ordered Cs₀.₅Na₀.₅S [Imm2, no. 44] | DFT (PBEsol) | formation energy from the elements -0.83 eV atom⁻¹
ordered Al₀.₅In₀.₅P₀.₇₅Sb₀.₂₅ [Pmm2, no. 25] | hybrid DFT (HSE06) | formation energy from the elements -0.41 eV atom⁻¹
In3Ga2As5 [R3m] | DFT (r2SCAN) | formation energy from the elements -0.39 eV atom⁻¹
Be₃Zn₂O₅ [R3m, no. 160] | r2SCAN+rVV10 | formation energy from the elements -2.32 eV atom⁻¹
KAg₂Cu₃P₂ [R3̄m, no. 166] | DFT (PBEsol) | formation energy from the elements -0.10 eV atom⁻¹
In₂B₄P₃Sb₃ [P3m1, no. 156] | PET-OMAD-S (machine-learned potential) | formation energy from the elements 0.19 eV atom⁻¹
NbNi2Cu [I4/mmm] | LAK | formation energy from the elements -0.06 eV atom⁻¹
MnCrAl [P4/nmm, no. 129] | DFT-LDA | formation energy from the elements -0.21 eV atom⁻¹
CsRb₂Ir₃O₆ [Cm, no. 8] | hybrid DFT (HSE06) | formation energy from the elements -0.86 eV atom⁻¹
ordered Ga₀.₆In₀.₄As₀.₈Sb₀.₂ [Cm, no. 8] | DFT (r2SCAN) | formation energy from the elements -0.37 eV atom⁻¹
W₃S₅Te [Cm, no. 8] | rev-vdW-DF2 (remark: doubtful: it includes the strain energy of another functional's geometry) | formation energy from the elements -0.79 eV atom⁻¹
Nb₃N₂ [R3̄c, no. 167] | rSCAN | formation energy from the elements -1.19 eV atom⁻¹